Calculated properties

crystal; case; method; stockholder (Hirshfeld) charge on Ge [e]; stockholder (Hirshfeld) charge on F [e]; Hirshfeld charge on the bis(trimethylsilyl)amido ligand [e]; Hirshfeld spin population on the Ge atom; Hirshfeld spin population on the F atom; Hirshfeld spin population on the bis(trimethylsilyl)amido ligand
gaseous GeF(hmds)⁻; doublet, anion of: (bis(trimethylsilyl)amido)fluorogermanium; ωB97X-D3(BJ); -0.07; -0.33; -0.60; 0.75; 0.05; 0.20